First-principles data

Compound, Symmetry, Case, Functional, Remark, Theoretical energy gap [eV], lab value
hafnium nitride(11-20), "P6_3/mmc, No. 194", 4.7 Å thick, HSE, -, 0.00, "bulk HfN (Fm-3m): band gap 0 eV (a metal, no gap)"
SrZn2F6, "C2/m, No. 12", -, HSE, -, 6.89, -
MgAs2O6, P-31m, "(11-20) surface, 9.6 Å film", HSEsol, -, 4.03, -
KRbU2O6, "Fm-3m, No. 225", -, HSE, -, 3.45, -
Sc4AsSe4(110), "I4/m, No. 87", 12.0 Å thick, GAM, -, 0.00, -
AsSBr, "P2_1/m, No. 11", "isolated sheet, 3 ML", HISS, -, 2.26, bulk AsSBr (phase not stated): optical gap 2.67 eV (absorption edge)
Ta2RuAl3(10-10), "P6_3/mmc, No. 194", 4.4 Å thick, HSEsol+SOC, -, 0.00, -
PbClI, "P4/nmm, No. 129", -, GGA-PBEsol, -, 2.59, -
Mg4La3(101), "I4/mmm, No. 139", 10.3 Å thick, r²SCAN, -, 0.00, -
WIrCo2, -, "(010)-cut slab, ~9 Å thick ({10-10} of the parent hexagonal lattice), outermost Ir replaced by Ni", HSE, -, 0.00, -
AgInZrTe3(010), "P2_1/m, No. 11", 4.1 Å thick, LDA, -, 0.96, -
wurtzite InN, P63mc, -, r²SCAN, doubtful: the gap is so narrow that the bands may be crossed or inverted, 0.08, band gap 0.7 eV (approximate)